First-principles data

HSE06 (partly with r2SCAN force constants) + T-matrix and Boltzmann transport predicts that a Li_Si center in 4H-SiC (1×10²⁰ cm⁻³ neutral defects on silicon k sites in 4H, 3 unpaired spins each, relaxation time approximation at 300 K) (remark: the same calculation in r2SCAN missed its lab check; leaves out scattering by the defect's spin or reorientation; the change in the bonds probably reaches beyond the atoms calculated; from a small supercell, whose images affect the defect strongly) has a phonon frequency at 50% cumulative lattice thermal conductivity of 2.6 THz and a phonon MFP Λ at κ_cum/κ_L = 50% of 1500 nm.